DFT results

Formula; Functional; Remark; Result
P63/mmc InSe(0001) on P-3m1 La2O3(0001); r2SCAN+rVV10; -; "separation work 0.405 J m-2; minimum distance across the interface d_min 3.41 Å; dipole potential step across the interface -0.173 eV"
ZrC(001) (rock salt type) with a Bi(0001) overlayer; r2SCAN+rVV10; -; "ideal work of separation (W_sep) 0.660 J m-2; work of adhesion (lesser of the work of separation and twice the metal surface energy) 0.622 J m-2; angle of contact 0 °; interface spacing 2.89 Å"
R-3m CuInO2(11-20) on top of F-43m AlAs(100); r2SCAN+rVV10; -; "separation work 1.75 J m-2; minimum distance across the interface d_min 1.77 Å; dipole potential step across the interface -1.10 eV"
P4mm PbTiO3(100) on Amm2 BaTiO3(100); r2SCAN+rVV10; -; "separation work 2.62 J m-2; minimum distance across the interface d_min 1.99 Å; dipole potential step across the interface 3.08 eV"
P-3m1 PtSe2(0001) on top of Pm-3n Nb3Pt(111); r2SCAN+rVV10; -; "separation work 2.43 J m-2; minimum distance across the interface d_min 2.60 Å; contact potential difference Φ(film) − Φ(substrate) 1.03 eV"
Fm-3m NdSb(100) on top of Pnma GeSe(100); r2SCAN+rVV10; this method failed a lab check: work of separation; separation work 0.677 J m-2
Pbam Ti9Se2(010) on top of Fm-3m SrSe(100); r2SCAN+rVV10; this method failed a lab check: work of separation; separation work 0.812 J m-2
F-43m GaSb(110) on P42/mnm GeO2(110); r2SCAN+rVV10; -; "separation work 1.08 J m-2; minimum distance across the interface d_min 1.98 Å; dipole potential step across the interface -1.16 eV"
P-3m1 CaMg2Sb2(0001) on top of Pm-3m SrTiO3(100); r2SCAN+rVV10; -; "separation work 1.37 J m-2; minimum distance across the interface d_min 2.04 Å; dipole potential step across the interface -0.0740 eV"
F-43m ZnTe(110) on top of Pca2_1 ZrO2(110); r2SCAN+rVV10; -; "separation work 0.598 J m-2; minimum distance across the interface d_min 1.89 Å; dipole potential step across the interface 1.40 eV"
P6_3/mmc Dy(10-10) on top of P-3m1 SrMg2Sb2(10-11); r2SCAN+rVV10; this method failed a lab check: work of separation; separation work 1.23 J m-2
R-3m PtTe(0001) on top of Im-3m W(111); r2SCAN+rVV10; -; "separation work 2.16 J m-2; minimum distance across the interface d_min 2.61 Å; contact potential difference Φ(film) − Φ(substrate) 0.458 eV"
P4_2/mnm CrO2(100) on top of Fm-3m TaN(100); r2SCAN+rVV10; -; "separation work 3.34 J m-2; minimum distance across the interface d_min 1.82 Å; contact potential difference Φ(film) − Φ(substrate) 3.37 eV"
F-43m TiPtGe(110) on top of I-42d CuInSe2(110); r2SCAN+rVV10; -; "separation work 2.14 J m-2; minimum distance across the interface d_min 2.38 Å; dipole potential step across the interface -0.139 eV"
Fm-3m MgO(100) on top of Pm-3m CsPbCl3(100); r2SCAN+rVV10; -; "separation work 0.418 J m-2; minimum distance across the interface d_min 2.95 Å; dipole potential step across the interface 0.0487 eV"
Fm-3m LaSe(100) on top of C2/m NbAs2(10-1); r2SCAN+rVV10; -; "separation work 1.50 J m-2; minimum distance across the interface d_min 2.85 Å; contact potential difference Φ(film) − Φ(substrate) -2.79 eV"